When tetragonal Au₂Cu₂SnSb (I4mm) is calculated with r²SCAN (remark: without LO-TO splitting), the highest optical phonon frequency at Γ is 173 cm⁻¹.
We ran r²SCAN on trigonal Cd₂Hg₂SSe₃ (P3m1) (remark: without LO-TO splitting) and found that its highest optical phonon frequency at Γ is 253 cm⁻¹.
We ran HISS on tetragonal CaAgCuSi₂ (I4̄m2) (under an applied pressure of 1.5 GPa) (remark: without LO-TO splitting) and found that its highest optical phonon frequency at Γ is 466 cm⁻¹.
When orthorhombic TaNb₂VN₄ (Pmm2) is calculated with PET-OMAD-S (machine-learned potential) (remark: without LO-TO splitting), the highest optical phonon frequency at Γ is 610 cm⁻¹.
We ran MACE-MPA-0 (machine-learned potential) on monoclinic Sr₂RuHgO₆ (C2/m) (remark: without LO-TO splitting) and found that its highest optical phonon frequency at Γ is 623 cm⁻¹.
We ran PET-OMat-S (machine-learned potential) on EuZn2GaSi (I4mm) (remark: without LO-TO splitting) and found that its highest optical phonon frequency at Γ is 322 cm⁻¹.
When orthorhombic TiRh₅ (Cmmm) is calculated with HSE06 (remark: without LO-TO splitting), the highest optical phonon frequency at Γ is 270 cm⁻¹.
When rhombohedral Hf₃TeSe₈ (R3̄m) is calculated with r²SCAN+rVV10 (remark: without LO-TO splitting), the highest optical phonon frequency at Γ is 228 cm⁻¹.